{"formula": "Cs-Cu-Sn compound Cs₃CuSn₄", "sg": "Pmmn", "case": "temperature: 300", "xc": "DFT-r2SCAN", "lattice thermal conductivity along the most conductive direction at 300 K (BTE, r2SCAN) [W m⁻¹ K⁻¹]": 0.69, "average lattice thermal conductivity κ_L at 300 K without isotope scattering (Boltzmann transport equation, r2SCAN) [W m⁻¹ K⁻¹]": 0.41, "r2SCAN BTE 4ph share of heat-carrying phonon scattering at T = 300 K [%]": 17.3, "MFP below which phonons contribute 50% of κ_lat at 300 K (r²SCAN, BTE) [nm]": 9.7, "phononic thermal conductivity κ_ph parallel to the crystallographic a axis at 300 K from the BTE at the r2SCAN level [W m⁻¹ K⁻¹]": 0.29, "κ_lat,b (300 K, BTE, r2SCAN) [W m⁻¹ K⁻¹]": 0.25}
{"formula": "Rh2WO6", "sg": "P-31m", "xc": "r2SCAN+U", "crystal density [g/cm³]": 8.59, "E_hull (compound itself excluded from the hull) [meV atom⁻¹]": 59}
{"formula": "AlNbO₃ (aluminum niobium oxide)", "sg": "Pmn2₁", "xc": "r2SCAN, at 300 K with vibrations", "r2SCAN volume at 300 K including vibrational effects [Å3/atom]": 10.98}
{"formula": "cubic ZrN", "case": "spin-orbit: if heavy", "xc": "phonons alone in r2SCAN, at 300 K", "phonon-limited electrical resistivity at 300 K (r2SCAN, including any spin-orbit correction) [uOhm cm]": 14.20, "electron MFP at 300 K (r²SCAN, incl. SOC correction if any) [nm]": 4.8}
{"formula": "TiWC2", "sg": "R-3m", "xc": "time-dependent r2SCAN", "energy loss at the strongest EEL peak by time-dependent density functional theory [eV]": 25.7}
{"formula": "BaCoS₂O₈", "sg": "R-3", "xc": "DFT-HSE06", "volume [Å3/atom]": 12.9}
{"formula": "Ge₂Te₃", "sg": "R-3m", "xc": "DFT-PBEsol", "magnetic moment per atom [μ_B/atom]": 0.00}
{"formula": "Mg₆Zn₂NiO₉ (magnesium zinc nickel oxide)", "sg": "P-3m1", "case": "temperature: 300, grain: 20", "xc": "DFT-r2SCAN", "remark": "without scattering by spins", "lattice thermal conductivity along the most conductive direction at 300 K (BTE, r2SCAN) [W m⁻¹ K⁻¹]": 13.29, "average lattice thermal conductivity κ_L at 300 K without isotope scattering (Boltzmann transport equation, r2SCAN) [W m⁻¹ K⁻¹]": 11.67, "phononic thermal conductivity κ_ph parallel to the crystallographic a axis at 300 K from the BTE at the r2SCAN level [W m⁻¹ K⁻¹]": 13.29, "κ_lat,b (300 K, BTE, r2SCAN) [W m⁻¹ K⁻¹]": 13.29, "lattice contribution to the c-axis thermal conductivity at 300 K from Boltzmann transport theory at the r2SCAN level [W m⁻¹ K⁻¹]": 6.82}
{"formula": "half-Heusler CoHfAs", "xc": "Meep, on r2SCAN with the gap of HSE06", "wire-grid PER at 365 nm [dB]": 51.0, "TM transmittance of the wire-grid polarizer at 365 nm [%]": 55}
{"formula": "ordered Zr₀.₅Ti₀.₅IrSb", "sg": "P-4m2", "xc": "DFT-HSE06", "calculated electronic band gap [eV]": 1.76}
{"formula": "CdAs₂ (cadmium arsenide)", "sg": "I4₁22", "case": "temperature: 900, bands: hse06, doping: 19", "xc": "Boltzmann transport at a constant relaxation time (r2SCAN's bands fitted to HSE06's, with spin-orbit coupling)", "Seebeck coefficient at 900 K and a hole concentration of 10¹⁹ cm⁻³ in the constant relaxation time approximation [uV/K]": 482, "m*_cond (10¹⁹ holes/cm³, 900 K) [m0]": 0.67, "N_v*K* for 10¹⁹ holes/cm³ at T = 900 K": 3.1, "maximum p-type power factor at 900 K (τ = 10 fs) [μW/(cm K²)]": 51.6, "maximum p-type power factor along the best axis at 900 K (τ = 10 fs) [μW/(cm K²)]": 68.1, "peak σS² along the most favourable axis relative to σS² along the least favourable axis at equal p-type doping (900 K)": 1.6}
{"formula": "Ag₂HgO₂ (silver mercury oxide)", "sg": "C2/m", "xc": "r2SCAN+rVV10", "magnetic moment per atom [μ_B/atom]": 0.00}
{"formula": "In₂W₃O₁₂ (indium tungsten oxide)", "sg": "Pm", "xc": "DFT-r2SCAN", "ΔH_f [eV atom⁻¹]": -2.12}
{"formula": "ordered Ga₀.₅Al₀.₅Sb", "sg": "P-4m2", "case": "gap: own, wavelength: 365, period: 100, width: 30, height: 150", "xc": "Meep, on r2SCAN with the gap of VASP's r2SCAN", "wire-grid PER at 365 nm [dB]": 46.6, "TM transmittance of the wire-grid polarizer at 365 nm [%]": 53}
{"formula": "Lu-Zr-Pd compound LuZrPd₆", "sg": "Fm-3m", "case": "spin-orbit: if heavy", "xc": "the bands' velocities (r2SCAN, with PBEsol's spin-orbit correction)", "intraband plasma energy at the r2SCAN level [eV]": 4.09}
{"formula": "HgLi₂SiO₄", "sg": "I-42m", "xc": "DFT-HSE06", "smallest HSE06 direct gap between the first and second conduction bands near the band edge [eV]": 4.4}
{"formula": "ZrTeS", "sg": "C2/m", "xc": "r2SCAN+rVV10", "ΔH_f [eV atom⁻¹]": -1.43}
{"formula": "PbGeTe2", "sg": "R3m", "xc": "r2SCAN+rVV10", "frequency of the lowest-lying optical mode [cm-1]": -20, "highest optical phonon frequency for q → 0 including the nonanalytic term [cm-1]": 160}
{"formula": "NaCaGa₄P₄ (sodium calcium gallium phosphide)", "sg": "P-3m1", "xc": "DFT-PBEsol", "B_0 [GPa]": 58}
{"formula": "Sb2TeS2", "sg": "Pnma", "case": "carriers: electrons", "xc": "HSE06 with spin-orbit coupling where it matters, at 300 K", "electron density-of-states effective mass (HSE06) [m0]": 0.93}
{"formula": "AgCl", "sg": "P63/mmc", "case": "(0001) surface", "xc": "DFT-r2SCAN", "surface energy [J/m²]": 0.16}
{"formula": "pyrite-type CdSe₂", "case": "temperature: 600, bands: hse06, carriers: electrons, doping: 19", "xc": "strained cells' levels (r2SCAN, without spin-orbit coupling)", "electron deformation potential [eV]": 2.5}
{"formula": "MgGa₂SnAs₄ (magnesium gallium tin arsenide)", "sg": "I-42m", "xc": "phonons at Γ and the response to a field (r2SCAN+rVV10)", "AMSET input static dielectric constant ε_0": 13.3, "effective polar optical phonon energy [meV]": 33}
{"formula": "PbSn₇O₁₆ (lead tin oxide)", "sg": "Fmmm", "xc": "r2SCAN+rVV10", "crystal density [g/cm³]": 7.32, "E_hull (compound itself excluded from the hull) [meV atom⁻¹]": 7, "cohesion energy [eV atom⁻¹]": 4.87}